Calculations on the (112) surface of Sr3AlHO4 [I4/mcm] (ending in half a plane of Sr4O2 over 2 O) with r2SCAN yield a Δz of surface O (positive away from the slab center) of -0.22 Å.
With r2SCAN, we obtain for the (001) facet of barium calcium carbonate (BaCa(CO3)2) [P2_1/m, no. 11] (O termination above C) a Δz of surface O (positive away from the slab center) of -0.48 Å.
Calculations on a KAsOF4(100) slab [P2_1/c, no. 14] (K termination above F) with r2SCAN yield a Δz of surface K (positive away from the slab center) of -0.50 Å.
With r2SCAN+rVV10, we obtain for a CsSmS2(10-11) slab [R-3m, no. 166] (half a plane of Cs termination above S) a Δz of surface Cs (positive away from the slab center) of 0.34 Å.